| crystal | method | shortest adsorbate-to-substrate C–Ru bond distance [Å] | d_max(C-C) within the adsorbate [Å] | C–H bond length in the adsorbate [Å] |
|---|---|---|---|---|
| CH3CC adsorbed on the Ru (10-11) facet | rev-vdW-DF2 | 2.06 | 1.49 | 1.10 |